c-elemental silicon, complex of hydrogen in an interstitial position and gold at a substitutional site, charge +1, spin 1/2, about C1 symmetry, nucleus: Si with 3 Si at 2.33 to 2.36 Å and 1 Au at 2.49 Å, with the most spin | DD-PBE0 on HSE06 geometries | local spin population from Voronoi analysis 0.223 electrons
4H-SiC (P63mc), Al on Si's site next to a vacancy of C, 4H polytype, charge 0, spin 1/2, on the hexagonal site of C and the quasi-cubic site of Si, about Cs symmetry, nucleus: Si with 4 C at 1.88 Å, 3.01 Å from the atom with the most spin | PBEsol on HSE06 geometries | local spin population from Voronoi analysis 0.022 electrons
β-Si3N4 (P63/m), interstitial Fe, charge -2, spin 1, about Cs symmetry, nucleus: Si with 4 N at 1.71 to 1.79 Å and 1 Fe at 2.35 Å, 2.35 Å from the atom with the most spin | r2SCAN on HSE06 geometries | local spin population from Voronoi analysis -0.015 electrons
monoclinic hafnium(IV) oxide, complex of hafnium-site silicon and oxygen-site carbon, charge +3, spin 1/2, on the O site with 3 Hf at a mean 2.08 Å, about C1 symmetry, nucleus: Hf with 7 O at 2.04 to 2.42 Å, 3.2 Å from the atom with the most spin | DD-PBE0 on HSE06 geometries | local spin population from Voronoi analysis 0.014 electrons